Hg4RbCs3 [P1]; HSE06; density of states within about 0.4 eV of the Fermi level 0.586 states/eV per atom; energy of mixing from CsHg and RbHg in the P-1 structure 1.837 meV/atom
SrLaCoH6 [F-43m], Pd substituting for Co, 1 in 8; GGA-PBEsol; density of states within about 0.4 eV of the Fermi level 0.325 states/eV per atom; spin polarisation near the Fermi level 11.11 %; net spin moment of the cell 5.783 μB; largest spin moment on one atom 0.680 μB
CoSr2O2Br2 [I4/mmm], phosphorus-for-oxygen substitution, on 1 of 10 sublattice sites; BEEF-vdW; density of states within about 0.4 eV of the Fermi level 0.310 states/eV per atom; spin polarisation near the Fermi level -68.17 %; net spin moment of the cell 12.91 μB; largest spin moment on one atom 2.249 μB
InPtF6 [P-1]; HSE06 (remark: doubtful: the average over energy may be far from the value at the Fermi level itself, and can even change the other way); density of states within about 0.4 eV of the Fermi level 0.319 states/eV per atom
Ga4ZnIr [I4/mcm]; HSE06; density of states within about 0.4 eV of the Fermi level 0.344 states/eV per atom
YZrP2 [R-3m]; HSE06; density of states within about 0.4 eV of the Fermi level 0.311 states/eV per atom
NbRh2Pt [P4/mmm], neutral Pt vacancy, 32-atom cell; HSE12; density of states within about 0.4 eV of the Fermi level 0.419 states/eV per atom
Ge10SiC [Cm]; GFN1-xTB (tight binding); density of states within about 0.4 eV of the Fermi level 0.107 states/eV per atom